First-principles data

single Hf-for-Si substitution in the terminating Si plane of NbSi$_2$(10$\bar{1}$2)
functional: rev-vdW-DF2
remark: this method missed its lab check on pure metals
substitution energy of Hf for Si relative to bulk Hf and bulk Si: 1.16 eV
ΔE$_{seg}$ (this site minus the equivalent site at 4.1 Å depth): -0.28 eV

one Cu atom replacing one Al atom 5.8 Å under the Al-terminated (100) face of RuAl
functional: BEEF-vdW on rescaled rev-vdW-DF2 geometries
remark: the same calculation in rev-vdW-DF2 missed its lab check on pure metals
substitution energy of Cu for Al relative to bulk Cu and bulk Al: 2.36 eV